rev-vdW-DF2 predicts that N<sub>2</sub>O adsorption on the pristine TiN(111) slab with Ti termination (not dissociated, surface concentration 1.08E14 cm-2) (remark: the same calculation in r2SCAN+rVV10 missed its lab check; may include a change of the slab's magnetic state; at best metastable, as a reacted form is lower in r2SCAN+rVV10) has a binding energy to the surface (negative if bound) of -4.07 eV.
RPBE//rev-vdW-DF2 gives adsorbed SiBr<sub>3</sub>N(CH<sub>3</sub>)<sub>2</sub> on the Mo–Si-terminated t-MoSi<sub>2</sub>(110) surface (t = tetragonal) (remark: the same calculation in rev-vdW-DF2 missed its lab check; an adsorbate has partly split) a ΔE<sub>ads</sub> (negative for stable adsorption) of -0.61 eV and a formation energy relative to CH<sub>4</sub>(g), NH<sub>3</sub>(g), SiH<sub>4</sub>(g), HBr(g) and H<sub>2</sub>(g) of -0.69 eV.
ωB97M-V//r2SCAN+rVV10 predicts that SiH<sub>2</sub>Cl<sub>2</sub> adsorbed on single-layer MoSe<sub>2</sub> without a substrate (not dissociated, surface concentration 0.66E14 cm-2) (remark: not checked against measurements) has a binding energy to the surface (negative if bound) of -0.40 eV.
RPBE//rev-vdW-DF2 gives SiCl<sub>4</sub> on the Ni/Si-terminated (111) surface of NiSi at an initial CH<sub>2</sub>CHCH<sub>2</sub> coverage of 1.7 nm⁻² (surface cell area 1.16 nm²) (remark: the same calculation in rev-vdW-DF2 missed its lab check on clean surfaces) a ΔE<sub>ads</sub> (negative for stable adsorption) of 0.26 eV and a ΔΔE_ads vs. clean surface (positive = weaker binding) of 0.02 eV.
rev-vdW-DF2//r2SCAN+rVV10 gives aniline adsorbed on Ge(110), with one H on each top Ge atom (coverage 0.74 per nm², intact) (remark: not checked against measurements) a binding energy to the surface (negative if bound) of -0.45 eV.
r2SCAN+rVV10//rev-vdW-DF2 gives BHF<sub>2</sub>_ads on rhodium (100) (remark: the same calculation in rev-vdW-DF2 missed its lab check; some starts fell apart, so it may be short-lived) a ΔE<sub>ads</sub> (negative for stable adsorption) of -0.14 eV and an E<sub>f</sub> [HF(g)/BH<sub>3</sub>(g)/H<sub>2</sub>(g) reference] of -3.16 eV.
RPBE//rev-vdW-DF2 predicts that SiH4 adsorbed on Mo(321) precovered with 3.0 (CH3)3CN per nm² (1.67 nm² cell) (remark: the same calculation in rev-vdW-DF2 missed its lab check on clean surfaces; the layer rearranges into a higher form than its reference, and a lower one may exist; an adsorbed state may be short-lived; it may split as it lands; the layer has a lower arrangement that the search missed; the search may have missed a lower arrangement of the layer) has a ΔE<sub>ads</sub> (negative for stable adsorption) of -0.20 eV.
optB88-vdW//rev-vdW-DF2 predicts that SiHCl3 adsorbed on Si-terminated MnP-type RhSi(011) (axes b < a < c) precovered with 3.8 CH2CHCH2 per nm² (surface cell area 1.58 nm²) (remark: the same calculation in rev-vdW-DF2 missed its lab check on clean surfaces; the layer has a lower arrangement that the search missed) has a ΔE<sub>ads</sub> (negative for stable adsorption) of -0.68 eV.
HSE06-D3//r2SCAN+rVV10 predicts that Ta(NMe2)5 adsorbed on hydroxylated hexagonal La2O3(0001), with 10.0 OH per nm² (not dissociated, surface concentration 0.83E14 cm-2) (remark: not checked against measurements; one of several forms of this termination; the surface is metastable, as it has a lower form; a bond of the surface opens) has a binding energy to the surface (negative if bound) of -1.64 eV.
rev-vdW-DF2 gives Ti(CH3)Cl3 adsorbed on Si-terminated C54-TiSi2(111) precovered with 8.8 Si per nm² (1.36 nm² cell) (remark: this method missed its lab check on clean surfaces) a ΔE<sub>ads</sub> (negative for stable adsorption) of -0.48 eV.
r2SCAN+rVV10//rev-vdW-DF2 gives CH<sub>3</sub>C(CH<sub>2</sub>)OH_ads on platinum (111) (remark: the same calculation in rev-vdW-DF2 missed its lab check) a ΔE<sub>ads</sub> (negative for stable adsorption) of -1.82 eV and an E<sub>f</sub> [CH<sub>4</sub>(g)/H<sub>2</sub>O(g)/H<sub>2</sub>(g) reference] of 1.91 eV.
RPBE//rev-vdW-DF2 gives Al(N(CH3)2)3 adsorbed on Al/Ni-terminated NiAl(110) precovered with 3.0 CH2CHCH2 per nm² (1.64 nm² cell) (remark: the same calculation in rev-vdW-DF2 missed its lab check on clean surfaces; the layer rearranges into a higher form than its reference, and a lower one may exist) a ΔE<sub>ads</sub> (negative for stable adsorption) of 0.13 eV and a ΔΔE_ads vs. clean surface (positive = weaker binding) of 0.88 eV.
optB88-vdW//rev-vdW-DF2 gives Si<sub>2</sub>H<sub>6</sub>* on Si-terminated Mo<sub>3</sub>Si(110) precovered by CO* at 3.0 nm⁻² (surface cell area 1.35 nm²) (remark: the same calculation in rev-vdW-DF2 missed its lab check on clean surfaces; an adsorbate has partly split) a ΔE<sub>ads</sub> (negative for stable adsorption) of -1.55 eV and a ΔΔE_ads vs. clean surface (positive = weaker binding) of -0.02 eV.
r2SCAN+rVV10//rev-vdW-DF2 gives Al(C2H5)3 adsorbed on Al/Cu-terminated η2-CuAl(001) (axes b < c < a) (remark: the same calculation in rev-vdW-DF2 missed its lab check; some starts fell apart, so it may be short-lived) a ΔE<sub>ads</sub> (negative for stable adsorption) of -1.74 eV and a formation energy referenced to solid Al and gas-phase CH<sub>4</sub> and H<sub>2</sub> of 3.14 eV.
r2SCAN+rVV10 predicts that MoF<sub>6</sub> adsorbate on a clean InP(110) substrate (not dissociated, surface concentration 0.68E14 cm-2) (remark: this method missed its lab check) has a binding energy to the surface (negative if bound) of -1.12 eV.
rev-vdW-DF2 predicts that NbF<sub>5</sub>* on Si-terminated NbSi<sub>2</sub>(10-12) precovered by CH<sub>3</sub>* at 6.5 nm⁻² (surface cell area 1.53 nm²) (remark: this method missed its lab check on clean surfaces; the surface itself rearranges; an adsorbed state may be short-lived; may include a further rebuilding of the surface) has a ΔE<sub>ads</sub> (negative for stable adsorption) of -0.45 eV.
rev-vdW-DF2 gives Ru(Me-amd)2(CO)2 adsorbed on Ru(0001) (Me-amd: N,N'-dimethylacetamidinate) (remark: this method missed its lab check) a ΔE<sub>ads</sub> (negative for stable adsorption) of -4.72 eV and an E<sub>f</sub> [Ru(s)/CH<sub>4</sub>(g)/NH<sub>3</sub>(g)/H<sub>2</sub>O(g)/H<sub>2</sub>(g) references] of 8.43 eV.
r2SCAN+rVV10//rev-vdW-DF2 gives W((CH3)3CN)2(N(CH3)2)2 adsorbed on Si-terminated tetragonal WSi2(112) (remark: the same calculation in rev-vdW-DF2 missed its lab check) a ΔE<sub>ads</sub> (negative for stable adsorption) of -3.61 eV.
rev-vdW-DF2//r2SCAN+rVV10 predicts that Sn(NMe2)4 adsorbed on GaN(0001), with OH on three in four of the top Ga atoms and H2O on the rest (coverage 0.95 per nm², intact) (remark: not checked against measurements; the slab has an unscreened polarization field; the surface is metastable, as it has a lower form) has a binding energy to the surface (negative if bound) of -0.86 eV.
ωB97M-V//r2SCAN+rVV10 gives adsorbed PH<sub>3</sub> on 4H-SiC(000-1):H with every surface C site bearing one H (not dissociated, surface concentration 1.02E14 cm-2) (remark: not checked against measurements) a binding energy to the surface (negative if bound) of -0.19 eV.
r2SCAN+rVV10 gives O<sub>2</sub> on clean, adsorbate-free zinc-blende ZnS(110) (not dissociated, surface concentration 0.82E14 cm-2) (remark: this method missed its lab check) a binding energy to the surface (negative if bound) of -0.20 eV.
rev-vdW-DF2 predicts that Al(CH3CH(CH2)CH3)3 adsorbed on Al/Sc-terminated Al3Sc(111) precovered with 2.5 (Cp) per nm² (surface cell area 2.03 nm²) (remark: this method missed its lab check on clean surfaces) has a ΔE<sub>ads</sub> (negative for stable adsorption) of -1.13 eV.
r2SCAN+rVV10//rev-vdW-DF2 predicts that SiH<sub>2</sub>Cl<sub>2</sub> adsorbed on Si-terminated IrSi(011) (axes b < a < c) with 7.6 Si per nm² adsorbed beforehand (surface cell area 1.57 nm²) (remark: the same calculation in rev-vdW-DF2 missed its lab check on clean surfaces) has a ΔE<sub>ads</sub> (negative for stable adsorption) of -0.46 eV.
rev-vdW-DF2 gives TiI4 adsorbed on Al-terminated γ-TiAl(110) precovered with 17.5 Al per nm² (1.37 nm² cell) (remark: this method missed its lab check on clean surfaces; an adsorbed state may be short-lived; it may split as it lands) a ΔE<sub>ads</sub> (negative for stable adsorption) of -2.07 eV.